According to hybrid DFT (HSE06), MgPb3S2Se2 in R-3m has a calculated VBM–CBM gap of 0.64 eV.
At the hybrid DFT (HSE06) level, ZrFeRhTl in F-43m (remark: doubtful) shows a calculated VBM–CBM gap of 0.32 eV.
At the HLE17 level, B3Al4As6Sb in Imm2 shows a calculated VBM–CBM gap of 0.64 eV.
According to DFT (PBEsol), FePbTeO6 in P-31m has a calculated VBM–CBM gap of 0.00 eV.
According to DFT-LDA, C10H6Ga2F4N4 in C2/m has a calculated VBM–CBM gap of 3.70 eV.
At the hybrid DFT (HSE06) level, ZnMn2TiO6 in R3 ((0001) plane strained biaxially by +1.5%) shows a calculated VBM–CBM gap of 2.61 eV.
At the MS1 level, PuSn in Fm-3m (remark: not the ground state) shows a calculated VBM–CBM gap of 0.00 eV.
In the lab, Rh3Te4 (C2/m) shows a band gap of 0 eV (Cr3S4 type, metallic, no gap). According to DFT-LDA, Rh3Te4 in C2/m has a calculated VBM–CBM gap of 0.00 eV.
At the RS-DDH level, C7H8N4S in P21 (at 1 GPa) shows a calculated VBM–CBM gap of 4.63 eV.
At the PBEsol+DMFT level, HgCr2O4 in I41/amd ((100) plane strained biaxially by -3%) shows a calculated VBM–CBM gap of 1.76 eV.
According to sX-LDA, Rb2TeCl4I2 in I4/m (constrained to the Cs2TeCl4I2 lattice) has a calculated VBM–CBM gap of 2.12 eV.
At the hybrid DFT (HSE06) level, La2Fe2CoPtB4 in C222 shows a calculated VBM–CBM gap of 0.00 eV.
At the LAK level, GaAl4BAs6 in P3m1 shows a calculated VBM–CBM gap of 0.60 eV.
According to hybrid DFT (HSE06), LaY3Ag2 in P4/mmm ([110] axis strained uniaxially by +2.4%) has a calculated VBM–CBM gap of 0.00 eV.
According to r²SCAN+rVV10, CuO in Cmce (relaxed from Cmce) has a calculated VBM–CBM gap of 0.00 eV.
According to AM05, ordered PbS0.5Se0.25Te0.25 in R3m has a calculated VBM–CBM gap of 0.55 eV.
In experiments on unstrained WS2 (3R, R3m), the optical gap is 2.07 eV. At the HSE06+D3 level, 3R-WS2 (sheared by +1.5% between the [1-100] and [11-20] axes) shows a calculated VBM–CBM gap of 1.71 eV.
At the evGW0@PBEsol level, C20H14N4 in P-1 (at 6 GPa) shows a calculated VBM–CBM gap of 3.19 eV.
At the DFT (r2SCAN) level, VW in Cmmm shows a calculated VBM–CBM gap of 0.00 eV.
As measured, KTa0.5Nb0.5O3 (alloy) has a band gap of 3.6 eV. According to GW (G₀W₀@r²SCAN), ordered KTa0.5Nb0.5O3 in Cm has a calculated VBM–CBM gap of 3.57 eV.
According to GW (G₀W₀@r²SCAN), ordered Cs2MgSn0.5Si0.5 in Amm2 has a calculated VBM–CBM gap of 0.96 eV.
At the hybrid DFT (HSE06) level, PdCu4Ag in F-43m shows a calculated VBM–CBM gap of 0.00 eV.
According to hybrid DFT (HSE06), ZrSc2Pt3Hg3 in Amm2 has a calculated VBM–CBM gap of 0.00 eV.
At the AM05 level, V2CrSi6 in C222 ((100) plane strained biaxially by +3%) shows a calculated VBM–CBM gap of 0.00 eV.